Computed values

- Cs2Te2 in Pbam: r²SCAN+rVV10 magnetization M 0.00 μB/atom
- monoclinic Gd12Ta3AsO28 in C2/m: r2SCAN (remark: the magnetic order is undecided) magnetization M 0.64 μB/atom
- GdSi2 in P6/mmm: r2SCAN magnetization M 0.00 μB/atom
- monoclinic Sc6As5Te in C2/m: r²SCAN+rVV10 magnetization M 0.00 μB/atom
- tetragonal ordered Mg0.5Cd0.5SnP2 in I-4: r2SCAN magnetization M 0.00 μB/atom
- monoclinic Hf15VO32 in Cm: r2SCAN (remark: the magnetic order is undecided) magnetization M 0.02 μB/atom
- monoclinic SrMg2Ga2N4 in Cm: r2SCAN magnetization M 0.00 μB/atom
- tetragonal Ni2PtSi in P4/mbm: r2SCAN magnetization M 0.00 μB/atom
- cubic La2Ni21B6 in Fm-3m: r2SCAN magnetization M 0.04 μB/atom
- rhombohedral As4S3 in R-3m: r²SCAN+D4 magnetization M 0.00 μB/atom
- orthorhombic Dy3Ni4Sn4 in Immm: r2SCAN (remark: 4f moments left out) magnetization M 0.00 μB/atom
- Ti2TcRh in Fm-3m: r2SCAN magnetization M 0.00 μB/atom
- hexagonal CsCd(NO3)Cl2 in P6_3/mmc: r²SCAN+rVV10 magnetization M 0.00 μB/atom
- triclinic CaMn4O8 in P-1: r2SCAN magnetization M 0.00 μB/atom
- cubic Lu2Co2O7 in Fd-3m: r2SCAN magnetization M 0.00 μB/atom
- orthorhombic La4NiO8 in Cmmm: r²SCAN+U magnetization M 0.00 μB/atom
- Ba2Zn in I4/mmm: optB86b-vdW magnetization M 0.00 μB/atom
- hexagonal MgCdGe in P-62m: r2SCAN magnetization M 0.00 μB/atom
- orthorhombic FeCoSi in Pnma: r2SCAN magnetization M 1.14 μB/atom
- monoclinic ScSb3Se6 in P2_1/m: r²SCAN+rVV10 magnetization M 0.00 μB/atom
- monoclinic Tm5S7 in C2/m: r2SCAN (remark: 4f moments left out) magnetization M 0.00 μB/atom
- orthorhombic FeB in Cmcm: r2SCAN magnetization M 0.96 μB/atom; vs measured: FeB (Pnma): saturation moment per atom = 0.56 μB (extrapolated to 0 K)
- orthorhombic BaLa2MgO5 in Immm: r2SCAN magnetization M 0.00 μB/atom
- tetragonal Sc4O5 in I4/m: r²SCAN+rVV10 magnetization M 0.00 μB/atom
- orthorhombic Co(H2PO2)Cl·H2O in Pbca: r²SCAN+rVV10 magnetization M 0.00 μB/atom
- tetragonal Ta4N5 in I4/m: r2SCAN magnetization M 0.00 μB/atom
- tetragonal Ti2SiAs3 in P-4m2: r2SCAN magnetization M 0.00 μB/atom
- monoclinic BaSnS2 in P2_1/c: r2SCAN magnetization M 0.00 μB/atom
- rhombohedral KScTe2 in R-3m: r²SCAN+rVV10 magnetization M 0.00 μB/atom
- orthorhombic TlTaSe3 in Pnma: HSE06+D3 magnetization M 0.00 μB/atom
- cubic ReCo7Pd24 in Pm-3m: r2SCAN magnetization M 0.73 μB/atom
- cubic Pb15SnTe16 in Im-3m: HSEsol magnetization M 0.00 μB/atom